Computed values

formula & space group & system & theory & remark & result \\
\hline
gallium phosphide (GaP) & - & complex formed by a Mg-for-Ga substitution and an O-for-P substitution ($\mathrm{Mg_{Ga}}$–$\mathrm{O_{P}}$), in its lowest form at each charge & r²SCAN & not checked against measurements & trace of the relaxation volume tensor for q = -1, E$_{F}$ at the VBM -7.6 Å^3; trace of the relaxation volume tensor for q = -1, E$_{F}$ at the CBM -4.5 Å^3; biaxial strain coefficient of the defect formation energy ((001) plane, tensile positive), lowest value over all orientations, charge state -1, Fermi energy at the valence-band edge 24 meV/%; max. slope of formation energy vs. (001) biaxial tensile strain across orientational variants of the defect, q = -1, E$_{F}$ = VBM 95 meV/%; dE_f/dε for uniaxial stress ∥ [110] (ε > 0 in tension, q = -1, E$_{F}$ = E$_{VBM}$, min. over orientations) -25 meV/%; strain coefficient of the formation energy (tension positive) for uniaxial loading along [110] with free lateral relaxation, most positive over orientations, charge -1, Fermi level at E$_{V}$ 73 meV/% \\
orthorhombic molybdenum mononitride (MoN) & Pnma, #62 & Cl interstitial ($\mathrm{Cl_{i}}$), most stable site, Cl takes a site of N and pushes that atom out, Cl next to 6 Mo and 7 N, host N displaced off the lattice sites & r²SCAN & rough, from a coarse k-mesh & defect relaxation volume 19.6 Å^3 \\